Computed values

non-crystalline In–Ga–Zn oxide with [In]:[Ga]:[Zn] = 3:1:1, In atom (neighbours O at 2.10, 2.19, 2.21 and 2.24 Å; H at 1.74 Å; nearest metal In at 3.33 Å; 1.74 Å from the defect) at an O vacancy holding two H (charge 0; as two H on metals; the missing O was bonded to 1 In and 2 Ga; nearest metals Ga at 2.0 Å, Ga at 2.2 Å, In at 2.7 Å, In at 3.4 Å and In at 3.6 Å)
functional: HSE06 ΔSCF on r²SCAN geometries
remark: not checked against measurements; a learned potential made the glass
core-level In 3d binding-energy shift (relative to its element's mean in the defect-free film): -0.54 eV